Simulation summary

DFT (r2SCAN) run on (101̄2)-oriented trigonal Nb₂Ba₄O₉ surface (space group P321) finished: surface energy = 0.82 J/m2
r2SCAN+rVV10 run on (110)-oriented monoclinic AlSb₁₅Br₄₈ surface (space group Cm) finished: surface energy = 0.17 J/m2
DFT (r2SCAN) run on HoY3 (space group P63/mmc), (0001) surface finished: surface energy = 0.99 J/m2
DFT (PBEsol) run on (001)-oriented β-Ta surface (space group P4₂/mnm) finished: surface energy = 2.79 J/m2 [measured: Ta (bcc, Im-3m): mean surface energy = 2.8 J/m²]
r2SCAN+U+rVV10 run on (100)-oriented spinel Cr₂MnO₄ surface (remark: may be polar) finished: surface energy = 2.21 J/m2
DFT (r2SCAN) run on (100)-oriented cubic GaTi₃N surface (space group Pm3̄m) finished: surface energy = 1.66 J/m2
DFT (r2SCAN) run on (101̄4)-oriented rhombohedral Cu₃PtMg₂ surface (space group R3̄m) finished: surface energy = 1.58 J/m2
r2SCAN+rVV10 run on (0001)-oriented 1T-GeTe₂ surface finished: surface energy = 0.19 J/m2
DFT (r2SCAN) run on Sr7MgTa16O48 (space group Cm), (010) surface finished: surface energy = 1.32 J/m2
DFT (r2SCAN) run on (210)-oriented cubic Be₂IrCo surface (space group Fm3̄m) finished: surface energy = 2.54 J/m2
DFT (r2SCAN) run on BaMg11Al (space group C2/m), (20-1) surface finished: surface energy = 0.76 J/m2
r2SCAN+rVV10 run on (001)-oriented monoclinic Tl₂TeO₃ surface (space group P2₁/c) finished: surface energy = 0.22 J/m2
DFT (r2SCAN) run on ThHf2N4 (space group Pnma), (001) surface finished: surface energy = 1.43 J/m2
DFT (r2SCAN) run on (100)-oriented ZnY₂Se₄ spinel surface (remark: may be polar) finished: surface energy = 0.64 J/m2
DFT (r2SCAN) run on (101)-oriented tetragonal Hg₇CaTl₂₄Br₄₀ surface (space group I4̄m2) (remark: perhaps lowered by a distortion) finished: surface energy = 0.15 J/m2
DFT (PBEsol) run on beta-Nb2N (space group P-31m), (10-11) surface finished: surface energy = 2.95 J/m2
r2SCAN+rVV10 run on (001)-oriented CaFe2O4-type La₂BaO₄ surface finished: surface energy = 0.83 J/m2
DFT (r2SCAN) run on (031)-oriented orthorhombic Pt₃Si surface finished: surface energy = 1.63 J/m2
DFT (r2SCAN) run on (101̄1)-oriented trigonal HfNdSbO₆ surface (space group P312) finished: surface energy = 1.12 J/m2
DFT (r2SCAN) run on (123̄2)-oriented rhombohedral Ti₁₁CaB₂₄ surface (space group R3̄m) finished: surface energy = 3.17 J/m2
DFT (r2SCAN) run on (001)-oriented orthorhombic Sr₂Si surface (space group Pnma) finished: surface energy = 0.58 J/m2
DFT (r2SCAN) run on Zr5BSb3 (space group P63/mcm), (21-30) surface finished: surface energy = 1.30 J/m2
DFT (r2SCAN) run on (202̄1)-oriented hexagonal Ni₅Ca surface (space group P6/mmm), non-spin-polarized finished: surface energy = 1.92 J/m2
DFT (r2SCAN) run on (001)-oriented monoclinic AlRhSi surface (space group P2₁/m) finished: surface energy = 1.34 J/m2